r²SCAN+rVV10 gives Yb2(C3H2O6)3·6H2O (R32, rhombohedral) a shear modulus μ of 19.7 GPa, a Young's modulus of elasticity of 51.4 GPa, a transverse contraction ratio of 0.30, a mass density of 2.70 g/cm³, a bulk modulus under hydrostatic loading of 41.8 GPa and an A^U of 1.9.
DFT-r2SCAN gives Na6CdCl8 (Fm-3m) a shear modulus μ of 14.2 GPa, a Young's modulus of elasticity of 35.3 GPa, a transverse contraction ratio of 0.24, a mass density of 2.51 g/cm³, a bulk modulus under hydrostatic loading of 23.0 GPa and an A^U of 0.23.
DFT-r2SCAN predicts that Ba2PtO3 (Immm) has a shear modulus μ of 49.5 GPa, a Young's modulus of elasticity of 128 GPa, a transverse contraction ratio of 0.29, a mass density of 8.12 g/cm³, a bulk modulus under hydrostatic loading of 98.0 GPa and an A^U of 0.87.
r²SCAN+rVV10 gives ScCr2Te4 (C2/m, monoclinic) a shear modulus μ of 29.9 GPa, a Young's modulus of elasticity of 75.4 GPa, a transverse contraction ratio of 0.26, a mass density of 5.96 g/cm³, a bulk modulus under hydrostatic loading of 52.7 GPa and an A^U of 0.14.
r²SCAN+U predicts that Mn(VO)2(PO4)2 (P2_1/c, monoclinic) has a shear modulus μ of 53.0 GPa, a Young's modulus of elasticity of 134 GPa, a transverse contraction ratio of 0.27, a mass density of 3.59 g/cm³, a bulk modulus under hydrostatic loading of 90.2 GPa and an A^U of 0.87.
In experiments on VS (hexagonal, P63/mmc), the density is 4.89 g/cm³ (theoretical density). DFT-r2SCAN gives VS (P-6m2, hexagonal) a shear modulus μ of 122 GPa, a Young's modulus of elasticity of 280 GPa, a transverse contraction ratio of 0.15, a mass density of 5.19 g/cm³, a bulk modulus under hydrostatic loading of 132 GPa and an A^U of 0.10.
DFT-r2SCAN predicts that VFe4Rh (Cmmm, orthorhombic) has a shear modulus μ of 86.8 GPa, a Young's modulus of elasticity of 223 GPa, a transverse contraction ratio of 0.29, a mass density of 8.28 g/cm³, a bulk modulus under hydrostatic loading of 173 GPa and an A^U of 0.60.
r²SCAN+rVV10 predicts that C16H32O4 (P-1, triclinic) has a shear modulus μ of 5.6 GPa, a Young's modulus of elasticity of 14.5 GPa, a transverse contraction ratio of 0.29, a mass density of 1.19 g/cm³, a bulk modulus under hydrostatic loading of 11.0 GPa and an A^U of 0.81.
r²SCAN+rVV10 predicts that La2WTe6O18 (P3c1) has a shear modulus μ of 32.7 GPa, a Young's modulus of elasticity of 82.9 GPa, a transverse contraction ratio of 0.27, a mass density of 6.25 g/cm³, a bulk modulus under hydrostatic loading of 57.3 GPa and an A^U of 1.4.
DFT-r2SCAN predicts that NbNi2Zn (Fm-3m, cubic) has a shear modulus μ of 52.0 GPa, a Young's modulus of elasticity of 143 GPa, a transverse contraction ratio of 0.38, a mass density of 8.86 g/cm³, a bulk modulus under hydrostatic loading of 196 GPa and an A^U of 1.3.
r²SCAN+rVV10 gives Ca5Sb2As2 (Cmce, orthorhombic) a shear modulus μ of 23.7 GPa, a Young's modulus of elasticity of 61.1 GPa, a transverse contraction ratio of 0.29, a mass density of 3.99 g/cm³, a bulk modulus under hydrostatic loading of 47.8 GPa and an A^U of 1.3.
DFT-r2SCAN predicts that TiMo4 (R-3m) has a shear modulus μ of 99.1 GPa, a Young's modulus of elasticity of 261 GPa, a transverse contraction ratio of 0.32, a mass density of 9.19 g/cm³, a bulk modulus under hydrostatic loading of 238 GPa and an A^U of 0.37.
r²SCAN+rVV10 gives CaY6Te8 (Fm-3m, cubic) a shear modulus μ of 33.3 GPa, a Young's modulus of elasticity of 83.8 GPa, a transverse contraction ratio of 0.26, a mass density of 5.74 g/cm³, a bulk modulus under hydrostatic loading of 57.9 GPa and an A^U of 1.8.
r²SCAN+U gives Ta2VO6 (C2/m, monoclinic) a shear modulus μ of 64.0 GPa, a Young's modulus of elasticity of 164 GPa, a transverse contraction ratio of 0.28, a mass density of 7.48 g/cm³, a bulk modulus under hydrostatic loading of 119 GPa and an A^U of 0.85.
DFT-r2SCAN predicts that Co2Ir (C2/m) has a shear modulus μ of 108 GPa, a Young's modulus of elasticity of 281 GPa, a transverse contraction ratio of 0.30, a mass density of 13.9 g/cm³, a bulk modulus under hydrostatic loading of 232 GPa and an A^U of 0.87.
DFT-r2SCAN gives Ba3Sr3Ca (P63/m) a shear modulus μ of 7.3 GPa, a Young's modulus of elasticity of 17.9 GPa, a transverse contraction ratio of 0.23, a mass density of 2.91 g/cm³, a bulk modulus under hydrostatic loading of 10.9 GPa and an A^U of 0.31.
DFT-r2SCAN gives Ti3Ni2Pd2Sb4 (Pm) a shear modulus μ of 43.3 GPa, a Young's modulus of elasticity of 116 GPa, a transverse contraction ratio of 0.33, a mass density of 7.89 g/cm³, a bulk modulus under hydrostatic loading of 113 GPa and an A^U of 0.26.
DFT-r2SCAN gives BaCaMgIn (F-43m, cubic) a shear modulus μ of 15.8 GPa, a Young's modulus of elasticity of 39.4 GPa, a transverse contraction ratio of 0.25, a mass density of 3.82 g/cm³, a bulk modulus under hydrostatic loading of 26.1 GPa and an A^U of 2.0.
DFT-r2SCAN predicts that LaCuAsO (P4/nmm, tetragonal) has a shear modulus μ of 41.8 GPa, a Young's modulus of elasticity of 107 GPa, a transverse contraction ratio of 0.29, a mass density of 6.77 g/cm³, a bulk modulus under hydrostatic loading of 79.8 GPa and an A^U of 0.68.
r²SCAN+rVV10 gives C13H15ClN2O (P2_1, monoclinic) a shear modulus μ of 6.7 GPa, a Young's modulus of elasticity of 17.3 GPa, a transverse contraction ratio of 0.29, a mass density of 1.46 g/cm³, a bulk modulus under hydrostatic loading of 13.4 GPa and an A^U of 1.9.
DFT-r2SCAN gives Rh6In2C (P4/mmm, tetragonal) a shear modulus μ of 81.2 GPa, a Young's modulus of elasticity of 217 GPa, a transverse contraction ratio of 0.33, a mass density of 11.1 g/cm³, a bulk modulus under hydrostatic loading of 216 GPa and an A^U of 0.78.
r²SCAN+rVV10 predicts that Sr2Ca2As2O (I4/mmm, tetragonal) has a shear modulus μ of 44.0 GPa, a Young's modulus of elasticity of 106 GPa, a transverse contraction ratio of 0.20, a mass density of 4.12 g/cm³, a bulk modulus under hydrostatic loading of 58.9 GPa and an A^U of 0.12.
When CsTh2(PO4)3 (monoclinic, Cc) is measured, the density is 6.014 g/cm³ (X-ray diffraction). DFT-r2SCAN gives CsTh2(PO4)3 (C2/c) a shear modulus μ of 46.9 GPa, a Young's modulus of elasticity of 121 GPa, a transverse contraction ratio of 0.29, a mass density of 5.84 g/cm³, a bulk modulus under hydrostatic loading of 96.6 GPa and an A^U of 0.57.
DFT-r2SCAN predicts that Ti4Zn3In (P4/mmm) has a shear modulus μ of 69.6 GPa, a Young's modulus of elasticity of 173 GPa, a transverse contraction ratio of 0.24, a mass density of 6.38 g/cm³, a bulk modulus under hydrostatic loading of 111 GPa and an A^U of 0.80.